Computed values

When As substituting for P (site 2 of 3) in InAl4N2P3 (R3m) (8.33% As) is calculated with vdW-DF-C09, the calculated energy gap between occupied and unoccupied states is 0.000 eV.
When Na substituting for Bi in rhombohedral Bi2Se3 (R-3m) (1 in 14) is calculated with r2SCAN+rVV10, the unit-cell edge length a is 4.127 Å, the length of lattice vector c is 28.98 Å, the mean dopant–neighbour distance over the 6 closest atoms is 2.987 Å and the atomic volume change ΔΩ/Ω0 is -1.863 %.
We ran HSE06 hybrid DFT on Y6In2O (Fm-3m) and found that its density of electronic states g(E) within roughly 0.4 eV on either side of the Fermi level is 0.755 states/eV per atom.
When BaAl4O7 (Pmn21) is calculated with SevenNet-l3i5+D3(BJ) (machine-learned potential), the Voigt–Reuss–Hill shear modulus is 36.68 GPa, the aggregate Young's modulus Y (VRH) is 87.92 GPa and the Poisson's ratio (Voigt–Reuss–Hill average) is 0.199.